Rb6AuI2Cl3 (space group C2/m), 197Au Mössbauer parameters by r2SCAN+rVV10 => quadrupole splitting (Au) 0.34 mm/s, field gradient Vzz (Au) 3.12 ×10²¹ V/m², field gradient's asymmetry (Au) 0.42
LiSrBi (space group Pnma), electrons in the conduction band by HSE06 + spin-orbit coupling => highest power factor over relaxation time (300 K) 11 ×10¹⁰ W/(m K² s), highest power factor over relaxation time (600 K) 32 ×10¹⁰ W/(m K² s), highest power factor over relaxation time (900 K) 54 ×10¹⁰ W/(m K² s)
YAgAu2 (space group Pmmn) by DFT (r2SCAN) => quadrupole coupling size (Au) 49.2 MHz, highest NQR line (Au) 24.9 MHz
Ti3SnH (space group Pm-3m) by DFT (r2SCAN) => Curie Weiss temperature -4.4 K
VF3 (space group C2/c) by r2SCAN+U shifted to the HSE06 gap => refractive index at 589 nm (nearly perpendicular to the bc plane) 1.67
tetragonal TiAlN2(001) [rock salt (100)] on top of β-PbF2(111) by r2SCAN+rVV10 with HSE06 band edges (remark: this method failed a lab check: a barrier's change between two metals on one substrate) => electron barrier 1.17 eV
HfZr2IrAu2In3 (space group Amm2), 197Au Mössbauer parameters by DFT (r2SCAN) => quadrupole splitting (Au) -0.30 mm/s, field gradient Vzz (Au) -2.67 ×10²¹ V/m², field gradient's asymmetry (Au) 0.65
Cd4Te3Se (space group R3m) by r2SCAN+rVV10 => rms displacement along one axis at 0 K (Cd) 0.049 Å, rms displacement along one axis at 0 K (Te) 0.044 Å, rms displacement along one axis at 0 K (Se) 0.047 Å
Ni3AuGe6 (space group R-3m), 197Au Mössbauer parameters by DFT (r2SCAN) => quadrupole splitting (Au) -2.71 mm/s, field gradient Vzz (Au) -25.6 ×10²¹ V/m², field gradient's asymmetry (Au) 0.00
Rb6I5 (space group C2/m) by r2SCAN+rVV10 shifted to the HSE06 gap => refractive index at 589 nm (along b) 1.22, refractive index at 589 nm (nearly perpendicular to the ab plane) 1.22, refractive index at 589 nm (at 7° from a) 1.38
BaYMnO4 (space group Pnma) by r2SCAN+U shifted to the HSE06 gap => refractive index at 589 nm 2.14
Li3AuS2 (space group Ibam) by DFT (r2SCAN) => field gradient Vzz (Au) -50.1 ×10²¹ V/m², field gradient's asymmetry (Au) 0.38, quadrupole coupling size (Au) 662 MHz, highest NQR line (Au) 339 MHz
Co2MnSe4 (space group Fd-3m) by DFT (r2SCAN) => Neel temperature 211 K, mean field temperature 238 K, Curie Weiss temperature -62 K, magnon bandwidth 27 meV, fastest magnon speed 13 km/s
MgAu2F12 (space group C2/c) by DFT (r2SCAN) => field gradient Vzz (Au) -3.03 ×10²¹ V/m², field gradient's asymmetry (Au) 0.29
Cu3Au-type Mn3Ge by r2SCAN + spin-orbit coupling => magnetic anisotropy constant -0.81 MJ/m³, magnetic anisotropy energy -0.093 meV per magnetic atom [expt.: Mn3Ge (D0_22, I4/mmm): magnetic anisotropy constant 0.91 MJ/m³ (298 K)]
KMnH2Cl8 (space group P-1) by r2SCAN+U+rVV10 => magnetisation 0.080 T
TiTe/AlGaSb2(001) interface by DFT (r2SCAN) => interface energy 0.37 J/m²
K3NaOs2O9 (space group P63/mmc), 189Os Mössbauer spectrum by DFT (r2SCAN) => quadrupole coupling (Os) -8.61 mm/s, field gradient Vzz (Os) -12.1 ×10²¹ V/m², field gradient's asymmetry (Os) 0.97
Ba2ZnV2O8 (space group P2_1/c), using the r²SCAN-relaxed structure by G0W0@r2SCAN, plus r2SCAN's shift by spin-orbit coupling => calculated least direct gap 5.73 eV
BaPt(PO4)2 (space group C2/m), T = 300 K by DFT (r2SCAN) => median lifetime (heat carriers along the worst direction) 3.9 ps
ZnGaON (space group Pca2_1), point defect S_N, equilibrated with the crystal's decomposition phases by r2SCAN with HSE06 band edges => formation energy with Fermi level at valence band top (charge +1) -0.52 eV
SrMnSbO6 (space group P312) by hybrid DFT (HSE06) => calculated band gap 0.54 eV
NbCr2B4 (space group Immm) by r2SCAN + spin-orbit coupling => magnetic anisotropy constant 0.0046 MJ/m³, magnetic anisotropy energy 0.0009 meV per magnetic atom
Mg8Ir2In (space group C2/m), 193Ir Mössbauer parameters by DFT (r2SCAN) => quadrupole splitting (Ir) -0.68 mm/s, field gradient Vzz (Ir) -4.09 ×10²¹ V/m², field gradient's asymmetry (Ir) 0.72
ScFeNi2C (space group P4/mmm) by r2SCAN + spin-orbit coupling => orbital moments (spins along c, Sc) -0.003 μB, orbital moments (spins along a, Sc) -0.001 μB, orbital moments (spins along a, Fe) 0.019 μB
YAuSi3 (space group P2/m), 197Au Mössbauer parameters by DFT (r2SCAN) => quadrupole splitting (Au) -1.89 mm/s, field gradient Vzz (Au) -17.8 ×10²¹ V/m², field gradient's asymmetry (Au) 0.09
spinel ZnIn2O4 (space group Fd-3m), Cl on O's site, in the growth that favours it most by r2SCAN with HSE06 band edges (remark: further charges may be stable) => formation energy with Fermi level in mid gap -0.53 eV
CsNaTiO3 (space group Cmcm), point defect Nb_Ti by r2SCAN with HSE06 band edges (remark: further charges may be stable) => transition level above valence band (+1/0) 4.22 eV, transition level below conduction band (+1/0) 0.94 eV
ThCr2Si2-type SmIr2Si2, 193Ir Mössbauer parameters by DFT (r2SCAN) => quadrupole splitting (Ir) -0.56 mm/s, field gradient Vzz (Ir) -3.66 ×10²¹ V/m², field gradient's asymmetry (Ir) 0.00
titanite-type CaAlTaO5, point defect Si_Al, at the chemical potential limit most favorable to the defect by r2SCAN with HSE06 band edges (remark: further charges may be stable) => formation energy with Fermi level at valence band top (charge 0) 0.68 eV
Ag2SiO3 (space group P2_12_12_1), point defect As_Si, equilibrated with the crystal's decomposition phases by r2SCAN with HSE06 band edges => formation energy with Fermi level at valence band top (charge +1) -0.08 eV
Ir2PdZn4 (space group I4/mmm) by DFT (r2SCAN) => field gradient Vzz (Ir) -18.9 ×10²¹ V/m², field gradient's asymmetry (Ir) 0.50, quadrupole coupling size (Ir) 372 MHz, highest NQR line (Ir) 194 MHz